We ran a mean-field microkinetic model on optB88-vdW//rev-vdW-DF2 (worse than guessing on published processes) on thermal ALD of Ru on Ru(0001) from Ru(dmpd)2, then N2H4 (doses: 10 Pa for 2 s then 100 Pa for 10 s, with 5 s purges, dmpd: 2,4-dimethylpentadienyl) (remark: this model missed its lab check; the model has no sink for the precursor's carbon, so any that stays limits growth; self-limited growth) and found that its net Ru growth per cycle (300 °C) is 1.2 atoms/nm² and its net Ru growth per cycle (400 °C) is 1.1 atoms/nm².